r2SCAN ΔSCF on r2SCAN+rVV10 geometries run on Si(100)-(2×1) with every dimer capped by one OH and one H, the OH groups aligned on one side of the row, Cl atom (in Cl2S, which has no bond to the surface; bonded to S; one of 2 alike) of reacted SOCl2 (split into Cl2S (with no bond to the surface) and O (on Si)), surface coverage 0.85 nm⁻² (remark: not checked against measurements; the surface is metastable, as it has a lower form; other products may be lower; less sure, as electrons probably drifted into a level that the hole pulls down) finished: core-level Cl 2p3/2 binding-energy shift (relative to Cl bonded to S in gaseous SOCl2) = -1.68 eV, final-state (screening) part of the Cl 2p3/2 shift (relative to Cl bonded to S in gaseous SOCl2) = -1.41 eV
PBEsol ΔSCF on r2SCAN+rVV10 geometries run on hydroxylated m-ZrO2(-111) at a bridging OH coverage of 4.5 nm⁻², Cl atom (bonded to Al, and to Zr of the surface; accepting an H bond from O) of intact adsorbed AlCl3, surface coverage 0.75 nm⁻² (remark: not checked against measurements; a bond of the surface opens) finished: core-level Cl 2p3/2 binding-energy shift (relative to Cl bonded to Al in gaseous AlCl3) = -2.56 eV
RPBE ΔSCF on r2SCAN+rVV10 geometries run on Mo(110) with one threefold-site O atom per two top-layer Mo atoms (2×1 periodicity), Cl atom (bonded to Ta; Cl-Ta 2.26 Å; one of 2 alike) of intact adsorbed TaCl5, surface coverage 0.89 nm⁻² (remark: not checked against measurements; at best metastable, as a reacted form is lower) finished: core-level Cl 2p3/2 binding-energy shift (relative to Cl bonded to Ta in gaseous TaCl5, a mean over 5 such atoms, after adding the adsorbate-free surface's work function) = -2.03 eV
HSE06 ΔSCF on r2SCAN+rVV10 geometries run on clean InP(110), Cl atom (in Cl2HSi; bonded to Si; one of 2 alike) of reacted SiHCl3 (split into Cl2HSi (on P) and Cl (on In)), surface coverage 0.68 nm⁻² (remark: not checked against measurements; other products may be lower) finished: core-level Cl 2p3/2 binding-energy shift (relative to Cl bonded to Si in gaseous SiHCl3) = -1.60 eV
PBEsol ΔSCF on r2SCAN+rVV10 geometries run on bare (0001) surface of α-Al2O3, Cl atom (in Cl4Nb; bonded to Nb; one of 2 alike) of reacted NbCl5 (split into Cl4Nb (on Al and O) and Cl (on Al)), surface coverage 0.73 nm⁻² (remark: not checked against measurements; other products may be lower) finished: core-level Cl 2p3/2 binding-energy shift (relative to Cl bonded to Nb in gaseous NbCl5, a mean over 5 such atoms) = -2.23 eV
PBEsol ΔSCF on r2SCAN+rVV10 geometries run on clean wz-ZnO(10-10) surface, Cl atom (bonded to 2 Zn of the surface) of the adsorbed product of the step SiCl3* → SiCl2* + Cl* (earlier: Si2Cl6 dissociates at its bond to SiCl3; SiCl3 = trichlorosilyl), surface coverage 0.75 nm⁻² (remark: not checked against measurements; the product may have lower forms) finished: core-level Cl 2p3/2 binding-energy shift (relative to Cl bonded to Si in gaseous Si2Cl6) = -2.95 eV
HSE06 ΔSCF on r2SCAN+rVV10 geometries run on clean (101)-oriented anatase-type TiO2 surface, Cl atom (bonded to Ti of the surface) of reacted SiH2Cl2 (split into ClH2Si (on O and Ti) and Cl (on Ti)), surface coverage 0.86 nm⁻² (remark: not checked against measurements; other products may be lower) finished: core-level Cl 2p3/2 binding-energy shift (relative to Cl bonded to Si in gaseous SiH2Cl2) = -3.07 eV
RPBE ΔSCF on r2SCAN+rVV10 geometries run on uncovered (0001) face of ruthenium, Cl atom (bonded to P) of intact adsorbed PCl3, surface coverage 0.99 nm⁻² (remark: not checked against measurements; at best metastable, as a reacted form is lower) finished: core-level Cl 2p3/2 binding-energy shift (relative to Cl bonded to P in gaseous PCl3, after adding the adsorbate-free surface's work function) = -2.39 eV
PBEsol ΔSCF on r2SCAN+rVV10 geometries run on bare MgO(100), Cl atom (in Cl3Ti; bonded to Ti; Cl-Ti 2.27 Å) of the adsorbed product of the step TiCl4 → TiCl3* + Cl*, coverage 0.71 per nm² (remark: not checked against measurements; the product may have lower forms) finished: core-level Cl 2p3/2 binding-energy shift (relative to Cl bonded to Ti in gaseous TiCl4) = -3.27 eV
PBEsol ΔSCF on r2SCAN+rVV10 geometries run on bare (0001) β-Si3N4, Cl atom (in Cl4Si2; bonded to Si) of reacted Si2Cl6 (split into Cl4Si2 (on N and Si) and 2 × Cl (on Si)), surface coverage 0.67 nm⁻² (remark: not checked against measurements; the surface is metastable, as it has a lower form; other products may be lower) finished: core-level Cl 2p3/2 binding-energy shift (relative to Cl bonded to Si in gaseous Si2Cl6) = -0.80 eV
PBEsol ΔSCF on r2SCAN+rVV10 geometries run on amorphous HfO2 with 6.7 OH per nm², Cl atom (in Cl5W; bonded to W, and to Hf of the surface) of reacted WCl6 (split into Cl5W (on Hf and O) and Cl (on Hf)), coverage 0.84 per nm² (remark: not checked against measurements; one small patch, and a learned potential made the glass; other products may be lower) finished: core-level Cl 2p3/2 binding-energy shift (relative to Cl bonded to W in gaseous WCl6) = -1.89 eV
r2SCAN ΔSCF on r2SCAN+rVV10 geometries run on bare Cu(111), Cl atom (bonded to 3 Cu of the surface) of reacted WO2Cl2 (split into ClO2W (on Cu) and Cl (on Cu)), coverage 1.14 per nm² (remark: not checked against measurements; other products may be lower) finished: core-level Cl 2p3/2 binding-energy shift (relative to Cl bonded to W in gaseous WO2Cl2, after adding the adsorbate-free surface's work function) = -3.73 eV, initial-state part of the Cl 2p3/2 shift (relative to Cl bonded to W in gaseous WO2Cl2, after adding the adsorbate-free surface's work function) = -0.71 eV, final-state (screening) part of the Cl 2p3/2 shift (relative to Cl bonded to W in gaseous WO2Cl2, after adding the adsorbate-free surface's work function) = -3.02 eV